{"compound": "monoclinic La6PSe3S2", "space_group": "C2/m", "method": "r2SCAN+rVV10", "absorptive part of the interband relative permittivity at 0.5 eV": 48, "absorptive part of the interband relative permittivity at 0.75 eV": 21, "absorptive part of the interband relative permittivity at 1 eV": 7.0, "absorptive part of the interband relative permittivity at 1.25 eV": 3.4, "absorptive part of the interband relative permittivity at 1.5 eV": 2.0, "absorptive part of the interband relative permittivity at 2 eV": 1.6}
{"compound": "orthorhombic Y2Au", "space_group": "Pnma", "method": "r²SCAN", "absorptive part of the interband relative permittivity at 0.5 eV": 41, "absorptive part of the interband relative permittivity at 0.75 eV": 24, "absorptive part of the interband relative permittivity at 1 eV": 25, "absorptive part of the interband relative permittivity at 1.25 eV": 23, "absorptive part of the interband relative permittivity at 1.5 eV": 21, "absorptive part of the interband relative permittivity at 2 eV": 17}